Calculated properties

KLi2ICl2 in I-42m, #121, on the lattice of Li2TlICl2
functional: PBEsol
mean electron effective mass: 0.42 electron masses

K2SBr3F3 in Fmm2, #42
functional: SCAN
remark: doubtful
mean electron effective mass: 1.91 electron masses

ordered In0.25Sc0.25Al0.5N in I-4m2, #119
functional: HSE06
mean electron effective mass: 0.48 electron masses

La2Bi4O9 in C2
functional: EV93
mean electron effective mass: 1.54 electron masses

Sr4PBiS in I4mm, #107, at 3 GPa
functional: PBEsol
remark: doubtful
mean electron effective mass: 0.11 electron masses

GaTlF6 in R-3, #148, +3% biaxial strain in the (0001) plane
functional: HSE06
mean electron effective mass: 0.52 electron masses

SO2 in Aea2, #41, at 1.5 GPa
functional: HSE06+D3
mean electron effective mass: 2.14 electron masses

Al2ZnO4 spinel, +3.6% biaxial strain in the (111) plane, other dimensions held
functional: PBEsol
mean electron effective mass: 0.31 electron masses

NbGaBa2O6 in P4/mmm, #123, -1.6% uniaxial strain along [100]
functional: r²SCAN+D3(BJ)-ATM
mean electron effective mass: 0.45 electron masses

CdLi2SiS2Se2 in Cc, #9
functional: PBEsol
mean electron effective mass: 0.22 electron masses

Bi4SiSe8 in F-43m, #216
functional: r²SCAN
mean electron effective mass: 0.25 electron masses

PbGe4O9 in C2, +3.6% uniaxial strain along [100], other dimensions held
functional: LAK
remark: doubtful
mean electron effective mass: 1.89 electron masses

wurtzite ZnTe in P63mc, #186, -2.4% biaxial strain in the (10-10) plane
functional: LDA
remark: doubtful: the result may owe much to the strain of another method's geometry
mean electron effective mass: 0.08 electron masses
expt.: unstrained ZnTe (phase not stated): electron mass = 0.122 m_e (3.5 K, cyclotron resonance)

HgO in P3221, #154, -1% uniaxial strain along [11-20]
functional: r²SCAN+D3(BJ)
mean electron effective mass: 2.16 electron masses

Sn2ZnBeAs4 in I-42m, #121
functional: r²SCAN
mean electron effective mass: 0.13 electron masses

RbSbF4 in C2, on the lattice of CsSbF4
functional: mTASK
remark: doubtful
mean electron effective mass: 1.69 electron masses

Sb2SO6 in Ccce, #68, on the lattice of Sb2SeO6
functional: SCAN
mean electron effective mass: 0.87 electron masses

ordered Rb0.5K2.5P in P3m1, #156
functional: PBEsol+D3(BJ)
remark: doubtful: the gap is so narrow that the bands may be inverted
mean electron effective mass: 0.14 electron masses

Ta2VAlO8 in I-4, #82
functional: r²SCAN
remark: doubtful
mean electron effective mass: 3.08 electron masses

C18H10Cl2As2 in P21/c
functional: r²SCAN+D3(BJ)
mean electron effective mass: 2.33 electron masses

In2Mg2S3Te2 in P-3m1, #164
functional: rSCAN
mean electron effective mass: 0.32 electron masses

tetragonal WPbO4, -0.5% uniaxial strain along [001]
functional: r²SCAN
mean electron effective mass: 1.01 electron masses

otavite (CdCO3)
functional: PBEsol+D3(BJ)
mean electron effective mass: 0.58 electron masses

rhombohedral FeBiO3 in R3c, #161, +3.6% shear strain between [0001] and [11-20]
functional: PBEsol
remark: doubtful
mean electron effective mass: 4.11 electron masses